DFT results

gas-phase dissociative ionization e⁻ + SiMe2(OSiMe3)2 → (CH3)2SiOSi(CH3)2OSi(CH3)3⁺ + CH3 + 2 e⁻, parent molecule: octamethyltrisiloxane by B2GP-PLYP-D3(BJ)//ωB97X-D3(BJ) (remark: not checked against measurements) → Eth (thermochemical, 0 K) 9.48 eV
ZnO (P63mc) with Mo on 6.25% of the Zn sites (2.6×10²¹ cm⁻³), periodic array of neutral dopants, at the undoped r2SCAN lattice, no spin-orbit coupling by LAK on r2SCAN geometries (remark: not checked against measurements) → mean energy of the lowest majority-spin Mo d level in the conduction band (above the valence band edge) 2.99 eV, bottom of the lowest majority-spin Mo d level in the conduction band (above the valence band edge) 2.70 eV, top of the lowest majority-spin Mo d level in the conduction band (above the valence band edge) 3.27 eV, occupation of the lowest conduction-band Mo d level in the majority spin channel 69 %, share on Mo of the lowest majority-spin Mo d level in the conduction band 67 %